Calculated properties

Ca2Cl2S (space group P-3m1, #164) by PET-OMAD-S+D3(BJ) (machine-learned potential) -> formation energy from the elements -2.48 eV per atom
Rb2AuCl (space group R-3m) by DFT (LDA) -> formation energy from the elements -1.09 eV per atom
Li2MgSiSe4 (space group I-4) by hybrid DFT (HSE06) -> formation energy from the elements -1.11 eV per atom
Cu6GeSn (space group P-6m2, #187) by DFT (LDA) -> formation energy from the elements 0.00 eV per atom
Ba2CoGa (space group R3m, #160) by DFT (r2SCAN) -> formation energy from the elements -0.01 eV per atom
TaVW2 (space group P2/m, #10) by r²SCAN+SOC -> formation energy from the elements -0.04 eV per atom
PtZn (space group P4/nmm, #129) by PET-MAD-S 1.6 (machine-learned potential) -> formation energy from the elements -0.39 eV per atom
AuGaZr (space group P-6m2, #187) by PET-OMAD-S (machine-learned potential) -> formation energy from the elements -0.67 eV per atom
As2Na2Sn (space group P-3m1, #164) by DFT (r2SCAN) -> formation energy from the elements -0.23 eV per atom
AlBGaInSb4 (space group Pm, #6) by rev-vdW-DF2 (remark: doubtful: it includes the strain energy of another functional's geometry) -> formation energy from the elements 0.15 eV per atom
Cd4S2Te3Zn (space group R3m, #160) by SCAN+rVV10 (remark: doubtful: it includes the strain energy of another functional's geometry) -> formation energy from the elements -0.55 eV per atom
GeLi2PbS4 (space group I-42m, #121) by DFT-PBEsol -> formation energy from the elements -0.85 eV per atom
AgCa2Mg (space group Amm2, #38) by DFT (r2SCAN) -> formation energy from the elements -0.14 eV per atom
La2MgO6Si (space group C2/m, #12) by DFT-PBEsol -> formation energy from the elements -3.26 eV per atom
BaCdF4 (space group Cmc21, #36) by r²SCAN+D3(BJ) (remark: doubtful: it includes the strain energy of another functional's geometry) -> formation energy from the elements -3.32 eV per atom
Sc2In2BN5 (space group R3m) by DFT-PBEsol -> formation energy from the elements -0.38 eV per atom
AsCsS2 (space group R-3m, #166) by vdW-DF-C09 -> formation energy from the elements -0.79 eV per atom
Cl2I2PbSn (space group P-1, #2) by rVV10 (remark: doubtful: it relaxed to a cell whose proportions differ from the given one's by over 8%) -> formation energy from the elements -1.10 eV per atom
F6MnPb (space group R-3, #148) by DFT (r2SCAN) -> formation energy from the elements -2.68 eV per atom
Cd4S3Te (space group Amm2) by r²SCAN+D3(BJ)+SOC -> formation energy from the elements -0.73 eV per atom
In2AlGaTe4 (space group I-42m) by DFT-PBEsol -> formation energy from the elements -0.30 eV per atom
AlBGaN3 (space group Imm2, #44) by RPA@r²SCAN -> formation energy from the elements -0.87 eV per atom
SrCu2SiTe4 (space group I222) by hybrid DFT (HSE06) -> formation energy from the elements -0.57 eV per atom
Ca5OSe4 (space group I-4m2) by DFT (LDA) -> formation energy from the elements -2.02 eV per atom
CoPtSe4 (space group P2/m, #10) by DFT (LDA) (remark: doubtful: it includes the strain energy of another functional's geometry) -> formation energy from the elements -0.39 eV per atom
B4HfTa (space group Immm, #71) by MACE-MPA-0 (machine-learned potential) -> formation energy from the elements -0.88 eV per atom
HfN4Nb3 (space group Pmm2, #25) by DFT (r2SCAN) -> formation energy from the elements -1.43 eV per atom
AsGa3PSb (space group P3m1, #156) by DFT (r2SCAN) -> formation energy from the elements -0.34 eV per atom
Co2Si (space group Fm-3m, #225) by PET-OMat-S (machine-learned potential) -> formation energy from the elements -0.22 eV per atom [expt.: Co2Si (Pnma): formation enthalpy = -117.2 kJ/mol (298 K)]
BCuGaKO4 (space group I-4, #82) by PBEsol+D3(BJ) (remark: doubtful: it includes the strain energy of another functional's geometry) -> formation energy from the elements -1.66 eV per atom
Ca4La3YZn4 (space group Cm, #8) by optB88-vdW (remark: doubtful: it includes the strain energy of another functional's geometry) -> formation energy from the elements -0.22 eV per atom
Cd6HgSe3Te4 (space group R3m, #160) by SevenNet-l3i5+D3(BJ) (machine-learned potential) -> formation energy from the elements -0.39 eV per atom